DFT results

At the r2SCAN+rVV10 level, an atomically thin sheet of Bi2Te3 (space group No. 166) (1L) shows a mean electron mass of 0.11 m_e.

According to PBE+D3(BJ), an atomically thin sheet of HfSeTe (space group No. 156) (layer count 3) has a density of states within about 0.2 eV of the Fermi level of 0.217 states/eV per atom.

At the HSE06 level, Al2In6As5PSb2 (space group No. 44) shows a computed band gap of 0.67 eV.

According to r²SCAN, the B33 NiZr(110) surface (9.3 Å thick layer) (remark: doubtful: it includes the strain energy of another functional's geometry) has a surface energy of 2.10 J/m2.

At the PBE level, L12 Al3Y shows a computed band gap of 0.00 eV.

At the PBE+D3(BJ) level, a neutral Sb vacancy in In2GaAs2Sb (space group P3m1) (24-atom cell, from the pure elements) shows a defect formation energy of 1.30 eV.

At the optB86b-vdW level, Mg4Ge4SN7 (space group No. 1) (intermediate defect pair) (remark: doubtful: it includes the strain energy of another functional's geometry) shows an interaction energy of the pair (negative for attraction) of -0.466 eV.

At the PBE level, GaCsS2-mC16 shows an energy of formation of -1.08 eV/atom.

According to MS2, SbNbO4 (space group No. 33) has a computed widest gap near the Fermi level of 2.762 eV and a computed gap between filled and empty levels of 2.762 eV. Measurements on it find a band gap of 3.12 eV (powder).

According to PBEsol, Zn substituting for B in w-BN (space group P63mc) (1 in 18) has a lattice constant a of 2.576 Å, a lattice constant c of 4.275 Å, a mean distance from the doped site to its 4 nearest neighbours of 1.832 Å and a change in volume per atom of 4.381 %.

According to PBE+D3(BJ), AgCuI2 (space group P21/m) has an energy of formation of -0.32 eV/atom.

According to LDA, a neutral Sb-on-Al antisite (next to 3 As and 1 Sb) in Al5PAs2Sb2 (space group Cm) (30-atom cell, from the pure elements) (remark: doubtful: it includes the strain energy of another functional's geometry) has a defect formation energy of 2.02 eV.

According to PBE, monoclinic Fe3Se4 (space group No. 12) has a density of states within about 0.2 eV of the Fermi level of 0.846 states/eV per atom, a spin polarisation near the Fermi level of -43.63 % and a largest spin moment on one atom of 1.781 μB. Measurements on it find an ordered moment of 2.89 μB (monoclinic, pseudo NiAs type, powder, for Fe, 4.2 K, Fe(1) site, 2(c), neutron diffraction).

According to r2SCAN+D3(BJ), an atomically thin sheet of gamma-GaSe (layer count 2) has an ionization energy of 5.72 eV. As measured, GaSe (phase not stated) has an ionisation energy of 5.4 eV.

At the PBEsol level, TaScO4 (space group No. 88) (remark: doubtful: it includes the strain energy of another functional's geometry) shows an energy of formation of -3.23 eV/atom.

According to LDA, the HfO2(100) surface (space group No. 29) (5.3 Å thick layer) has an electron affinity of 3.58 eV. In experiments on HfO2 (phase not stated), the electron affinity is 2.5 eV.

At the HSE03 level, Bi4Sb4S6Te5Se (space group Pm) shows a computed band gap of 0.78 eV.

At the r²SCAN level, the point defect Al(Sn) in full-Heusler SnCo2V (on 1 of 8 sublattice sites) shows a net spin moment of the cell of 23 μB and a largest spin moment on one atom of 1.468 μB.

At the PET-OMat-S (machine-learned potential) level, the neutral point defect H(i) in Al2Ru (space group No. 139) (supercell of 27 atoms, under ruthenium-rich conditions) shows a defect formation energy of 0.88 eV.

According to PBE0@PBE, the MgO(110) surface (9.0 Å thick layer) has a computed smallest direct gap of 4.324 eV. In the lab, bulk MgO (Fm-3m) shows a band gap of 8.0 eV (probably optical gap).

At the PET-OMat-S (machine-learned potential) level, Be2SiGeAs4 (space group I-4) shows a volume of 19.8 Å³/atom.

According to LDA, NbTaSc2O8 (space group No. 8) has a volume of 13.3 Å³/atom.

According to r²SCAN, PtTiZr2Si4 (space group No. 6) has a lattice constant a of 5.246 Å, a lattice constant b of 3.808 Å and a lattice constant c of 6.498 Å.

According to r2SCAN+rVV10, Ga3As2Sb (space group Imm2) (remark: doubtful: it includes the strain energy of another functional's geometry) has an energy of formation of -0.32 eV/atom.